HCOOH* decomposition to CHOH* and O* on the (111) face of rhodium carrying 1.3 acetylacetonate groups per square nanometer, 1.57 nm² cell, acac: acetylacetonate by r2SCAN+rVV10//rev-vdW-DF2 (remark: not checked against measurements; the slab's lower magnetic state isn't used) => reaction energy for separately adsorbed reactants and products -0.06 eV
a-SiO₂ slab with a surface OH concentration of 4.1 per nm², reaction O-H* + O-PO(OMe)2* → (O)2PO(OMe)* + MeOH (later ligand exchange; following O-H* + PO(OMe)3 → O-PO(OMe)2* + MeOH; the grafted P is bonded to one O of the surface), 1.45 nm² cell by RPBE//r2SCAN+rVV10 (remark: not checked against measurements; one patch of a glass that a learned potential made) => reaction energy to the separated products 0.40 eV, reaction energy to the infinitely separated products, at the most favorable site found 0.30 eV, reaction energy to the adsorbed products, before desorption 0.38 eV, energy change on desorption of the product molecule (adsorbed → gas) 0.02 eV